DFT results

ScZr2Ru2 in Cmcm, 99Ru Mössbauer spectrum
functional: r2SCAN meta-GGA
mean isomer shift against Ru metal: -0.05 mm/s

Ce2Ru3Ge5 in #72, 99Ru Mössbauer parameters
functional: r2SCAN meta-GGA
mean isomer shift against Ru metal: -0.43 mm/s

La6Ru2RhPt in R3, 99Ru Mössbauer spectrum
functional: r2SCAN meta-GGA
mean isomer shift against Ru metal: 0.14 mm/s

Sc2Ru5ZnB2 in P4/mbm, 99Ru Mössbauer spectrum
functional: r2SCAN meta-GGA
mean isomer shift against Ru metal: -0.22 mm/s